Q: What does PBE give for TiHf3N4 in Cmmm, #65 (-1% equibiaxial strain in (100))?
A: The volume is 11 Å³ per atom.